compound, space group, method, result
Cl6 Li2 Mn1, "P2_1/c, #14", r2SCAN+U, magnetic moment 0.33 μB per atom
La1 Mg1 Rh2, "P4/mmm, #123", r2SCAN meta-GGA, shear modulus 38.3 GPa; Young's modulus 102 GPa; Poisson ratio 0.34; density 8.20 g/cm³; hydrostatic bulk modulus 103 GPa; universal anisotropy index 0.42
Mg6Sn5Bi, Immm, r2SCAN meta-GGA, absorption of a small sphere in water (400 to 700 nm) 11 μm²/μm³; absorption of a small sphere in water (700 to 1350 nm) 3.3 μm²/μm³
Ba6 In1 Pd1 Rh1, "P312, #149", r2SCAN meta-GGA, mean interband ε2 from 800 to 2500 nm 23
Rb2AgAlH6, I4/mmm, HSE06 hybrid DFT, theoretical band gap 2.10 eV
Cl5 P4 S5 Ta1, "P-1, #2", HSE06 hybrid DFT, theoretical band gap 2.88 eV
La3 Pd12 Y1, "P4/mmm, #123", r2SCAN meta-GGA, unscreened plasma energy of free electrons 4.24 eV; lowest plasmon 1.06 eV; width of clear window above plasmon 0.41 eV; sunlight absorbed by an opaque piece 52 %; daylight through a 10 nm film 18 %; width of hyperbolic range 0.00 eV
Cs4CeAc3Se8, R-3m, r2SCAN+rVV10, mean Bader basin volume (Cs) 39.9 Å³; mean Bader basin volume (Ce) 22.3 Å³; mean Bader basin volume (Ac) 26.3 Å³; mean Bader basin volume (Se) 42.1 Å³
TlMnSbS3, P21/m, r2SCAN+rVV10, energy above hull 52 meV/atom; cohesive energy 3.57 eV/atom; density 4.99 g/cm³; formation energy with spin-orbit coupling -0.565 eV/atom
Ba2 Bi1 Sb2, "P4/mbm, #127", r2SCAN+rVV10, quadrupole coupling size (Bi) 1129 MHz; highest NQR line (Bi) 188 MHz; field gradient Vzz (Sb) -39.8 ×10²¹ V/m²; field gradient's asymmetry (Sb) 0.45; quadrupole coupling size (Sb) 522 MHz; highest NQR line (Sb) 151 MHz
Tl4IBr3, Cmmm, r2SCAN+rVV10, nearest neighbours (Tl–Br) 3.27 Å; nearest neighbours (Tl–I) 3.43 Å
Al3 Ni2 Ti1, "P4/mmm, #123", r2SCAN meta-GGA, resistivity times mean free path along worst axis 17.2 ×10⁻¹⁶ Ω m²
K2 Pa2 Pu1 Se6, "C2/m, #12", r2SCAN+rVV10, "electrons per atom (filled shells, K 3p) 6.0; band centre from the Fermi level (filled shells, K 3p) -15.25 eV; electrons per atom (filled shells, Pa 6d) 2.3; electrons per atom (filled shells, Pa 5f) 1.8; band centre from the Fermi level (filled shells, Pa 5f) -1.36 eV; electrons per atom (filled shells, Pu 6d) 1.8"
Ag6 Au5 Sb1, "C2/m, #12", r2SCAN meta-GGA, permittivity at 633 nm (ε1) -16; permittivity at 633 nm (ε2) 11
Cs2RbMgF5, Immm, r2SCAN meta-GGA, energy above hull 35 meV/atom; cohesive energy 4.12 eV/atom; density 4.44 g/cm³
MgGa2S4, P-42m, r2SCAN meta-GGA, formation energy -1.06 eV per atom